DFT results

compound; case; theory; remark; energy barrier from the initial state to the transition state [eV]; backward barrier [eV]; E_FS − E_IS [eV]
regular O site near the GeO2/Ge(001) interface; 0.8 Å into the Ge from interface 2, total charge +1, reaction: H in a bond of the channel → H on the interface's O; r²SCAN; "one path at one site in one model; not checked against measurements"; 1.15; 2.14; -0.99
silicon dangling bond backed by two Si and one Ge near the interface of HfO2/SiO2 on Si0.5Ge0.5(001) biaxially strained to Si; 0.6 Å into the Si0.5Ge0.5 from interface 4, the lower (001) face of Si0.5Ge0.5 against SiO2, total charge +1, reaction: Si-H + H in a bond of the channel → bare Si + H2; r²SCAN; "one path at one site in one model; a lower spin state wasn't relaxed; the same calculation in HSE06 missed its lab check"; 0.72; 0.52; 0.21